montebrasite (LiHAlPO₅), substitutional Ge impurity at the P site, 1/4 substitution | r2SCAN+D3(BJ) | M$_{tot}$ per cell 1 Bohr magnetons | max. atomic spin moment m$_s$ 0.480 Bohr magnetons
In$_2$S in R$\bar{3}$m, Tl$_{In}$ (3-fold site), 1 out of 16 | HSE06 (remark: doubtful: it includes the strain energy of another functional's geometry) | substitution energy 0.10 eV